First-principles data

| compound | symmetry | theory | PBEsol volume at 300 K including vibrational effects [Å^3/atom] |
|---|---|---|---|
| rock-salt LaO | Fm-3m | PBEsol, at 300 K with vibrations | 16.71 |